First-principles data

[r²SCAN+D4] ordered Na0.8Li0.2I(100) surface (Immm, orthorhombic), 8.9 Å thick: surface energy = 0.25 J/m²
[HSEsol] Pt2Ni(001) surface (I4/mmm, tetragonal), 16.5 Å thick (remark: doubtful: it includes the strain energy of another functional's geometry): surface energy = 2.04 J/m²
[WC] V2RhPt3(110) surface (Pmm2, orthorhombic), 8.7 Å thick (remark: doubtful: it includes the strain energy of another functional's geometry): surface energy = 2.47 J/m²
[HSE06] ordered LaP0.8As0.2(001) surface (Immm, orthorhombic), 10.6 Å thick (remark: doubtful: it includes the strain energy of another functional's geometry): surface energy = 1.30 J/m²